Simulation summary

FeMn₂Si (No. 47)
functional: DFT-PBEsol
remark: doubtful
average volume per atom: 10.6 Å³/atom

PdRb₂F₅ (No. 123), (100) plane strained biaxially by -1.2%
functional: rev-vdW-DF2
average volume per atom: 19.3 Å³/atom

AlKRbF₅ (No. 47)
functional: r2SCAN+D3(BJ)
average volume per atom: 16.7 Å³/atom

Al₅RhRu₄ (No. 123)
functional: DFT-r2SCAN
average volume per atom: 13.2 Å³/atom

Zn₂Cu₂LaMg (No. 164)
functional: DFT-HSE06
average volume per atom: 19.2 Å³/atom

Cd₃HgS₂Te₂ (No. 156)
functional: HSEsol
average volume per atom: 29.1 Å³/atom

Al₂In₃Sb₃As₂ (No. 160)
functional: DFT-PBEsol
average volume per atom: 29.8 Å³/atom

InAlGe2 (P4/mmm)
functional: DFT-HSE06
remark: doubtful: it relaxed to a cell whose proportions differ from the given one's by over 8%
average volume per atom: 20.6 Å³/atom

AlGa₄InSb₆ (No. 156)
functional: DFT-r2SCAN
average volume per atom: 30.0 Å³/atom

Hg₄S₂SeTe (No. 156)
functional: PET-OMat-S+D3(BJ) (machine-learned potential)
average volume per atom: 29.0 Å³/atom

AuLaMgP₂ (No. 156)
functional: DFT-PBEsol
average volume per atom: 21.0 Å³/atom

IrHf (No. 123)
functional: DFT-HSE06
average volume per atom: 17.3 Å³/atom

InMoTaC (No. 187)
functional: MS0
average volume per atom: 15.0 Å³/atom

Sn₂SiGe₅ (No. 8), (001) plane strained biaxially by +3%
functional: DFT-r2SCAN
average volume per atom: 26.3 Å³/atom

Rh₄TiTa₃ (No. 139)
functional: MS1
average volume per atom: 15.3 Å³/atom

Ca2MgPAs (Cmc21)
functional: PET-OMat-S (machine-learned potential)
average volume per atom: 24.8 Å³/atom